Simulation summary

At the r2SCAN with HSE06 band edges level, a Pd interstitial (Pd<sub>i</sub>) in luzonite AlAs<sub>4</sub>Ga<sub>3</sub> (P-43m) (ordered alloy, under the most favorable growth conditions for the defect, Δμ_Pd = -0.75 eV relative to the elemental phase) (remark: a lower state may be missing; the defect may not keep this charge in a larger cell; not checked against measurements) shows a defect formation energy of the +2 charge state for E<sub>F</sub> at the valence band edge of 2.17 eV and a defect formation energy of the -1 charge state for E<sub>F</sub> at the valence band edge of 4.26 eV. At the ωB97X-D3(BJ) level, the reactant complex of the gas-phase abstraction Ta(N(CH<sub>3</sub>)<sub>2</sub>)5 + OH → Ta(CH<sub>3</sub>NCH<sub>2</sub>)(N(CH<sub>3</sub>)<sub>2</sub>)4 + H<sub>2</sub>O (spin multiplicity 2) shows a ΔS(298 K, 1 bar) relative to separated reactants of -144.8 J/(mol K), an additional inter-reactant Ta–O bond distance of 2.00 Å, a Mayer bond order of the additional Ta–O bond between the two reactants of 1.09, an overall charge on the first reactant's atoms by Hirshfeld (stockholder) partitioning of 0.20 e and a net spin population on the first reactant fragment of 1.00. At the r2SCAN+rVV10 level, the etch step (*F)2(*O)(*OH)2AlF → the surface without it + AlF3(g) (AlF3 leaving; once the site has reacted with 3 HF) on bare (1-102) surface of α-Al<sub>2</sub>O<sub>3</sub> (1.22 nm² supercell) (remark: not checked against measurements; other bonds change too) shows a reaction energy for infinitely separated products of 4.09 eV and an E<sub>des</sub> of the gaseous product of 3.68 eV. At the r2SCAN+rVV10 level, isolated Sr atom on substrate-free 1H-WS<sub>2</sub> single layer with two side-by-side through-thickness S divacancies (adsorption configuration, supercell of 77 atoms excluding the adatom) shows a HOMO energy relative to the vacuum level on the atom's side of -4.57 eV and a LUMO energy referenced to vacuum at the atom-bearing face of -3.83 eV. According to r2SCAN+rVV10, the etch step (*O)SiF3 + ClF3(g) → *OClF2 + SiF4(g) (ClF3 breaking the last Si-O back bond; once the site has reacted with 2 HF) on F/α-cristobalite SiO<sub>2</sub>(101) at a coverage of 4.9 nm⁻² (1.63 nm² supercell) (remark: other bonds change too) has a r(O–Cl) (newly formed bond, product) of 1.87 Å. According to HSE06 ΔSCF on r2SCAN geometries, an O atom (neighbours Ga at 1.91 Å (which has 4 O), Zn at 1.98 Å (4 O), Zn at 2.12 Å (4 O), Zn at 2.13 Å (5 O); 2.46 Å from the defect) at an O vacancy (charge +2; the missing O was bonded to 1 In, 1 Ga and 2 Zn; nearest metals Zn at 1.5 Å, Ga at 2.3 Å, In at 2.4 Å, Ga at 3.2 Å and Zn at 3.3 Å) in amorphous InGaZnO<sub>4</sub> with a low mass density of 5.53 g cm⁻³ (remark: not checked against measurements; a learned potential made the glass; without the cell's charged background, about 0.2 eV higher per unit of positive charge) has an E<sub>B</sub>(O 1s) − ⟨E<sub>B</sub>(O 1s, defect-free film)⟩ of 0.31 eV. At the rev-vdW-DF2//r2SCAN+rVV10 level, the reaction Te(C2H5)2(g) → TeC2H5* + C2H5* (dissociative adsorption; TeC2H5 goes to the In atom and C2H5 to the P atom) at two bonded surface atoms (bare In and bare P) on bare InP (110) surface (1.47 nm² surface cell) (remark: r2SCAN+rVV10 missed its lab check on barriers) shows an activation energy from the adsorbed state of 1.79 eV, an E(TS) − E(separated reactants) of 0.42 eV and a reverse activation barrier E<sub>a</sub>,r of 2.08 eV. At the r2SCAN meta-GGA level, the O-vacancy pair (O<sub>F</sub>–V<sub>F</sub>) in alpha-CaF<sub>2</sub> (charge-state-specific ground-state geometry) (remark: not checked against measurements) shows a defect relaxation volume for q = 0 of 1.1 Å^3, a minimum dE_f/dε over defect orientations for biaxial tensile strain in the (001) plane, charge state 0 of -22 meV/%, a (dE_f/dε_∥)_max over orientations, (001) biaxial strain, tension positive, q = 0 of -2 meV/%, a rate of change of the formation energy with uniaxial-stress tensile strain along [110], q = 0, lowest value over orientations of -6 meV/% and a dE_f/dε for uniaxial stress ∥ [110] (ε > 0 in tension, q = 0, max. over orientations) of -1 meV/%. According to r2SCAN+rVV10, the ligand transfer F* + TiCl4 → Cl* + TiFCl3, which hands Cl to a top Hf atom (originally bonded to 5 F and 3 O; already with 1 Cl in place of as many F) on fluorinated monoclinic HfO2(-111), with 18.3 F per nm² (1.31 nm² cell) (remark: not checked against measurements; the ligand ends on another atom; the starting surface has a lower form; the surface is metastable, as it has a lower form) has a reaction energy from the deepest bound state found to the separated products of 1.26 eV. According to DFT (PBEsol), tetragonal Al<sub>3</sub>Zr (I4/mmm) (D0₂₃ type, tensile loading in the [110] direction under uniaxial stress) (remark: the same calculation in r2SCAN missed its lab check) has an ideal tensile strength (first maximum of the true stress) of 17.5 GPa. According to HSE06 on r2SCAN geometries, an O atom (bonded to 4 Zn; to 3 Zn without the defect; 2.50 Å from the defect) at an O vacancy holding two H (charge 0; as two H on metals; the missing O was bonded to 1 Ga and 2 Zn; nearest metals Ga at 1.8 Å, Zn at 2.0 Å, Zn at 2.1 Å, Zn at 2.8 Å and Zn at 3.7 Å) in a-GaZnO (Ga:Zn = 1:1) (remark: such values missed their lab check; a learned potential made the glass) has a ¹⁷O quadrupole coupling C_Q (eQV_zz/h) of 0.92 MHz. At the PBEsol ΔSCF on r2SCAN+rVV10 geometries level, a Si atom (in C6H16NSi; bonded to 2 H and N, and to 2 O of the surface) of reacted SiH3(NiPr2) (split into C6H16NSi (on Ga and O) and H (on Ga)) on β-Ga<sub>2</sub>O<sub>3</sub> (010) surface without adsorbates (surface coverage 0.73 nm⁻²) (remark: its lab check passed, but had no case like this; the surface is metastable, as it has a lower form; other products may be lower) shows an E<sub>B</sub>(Si 2p3/2) (adsorbate-free surface E<sub>vac</sub> = 0, calibrated to one experimental line) of 107.76 eV.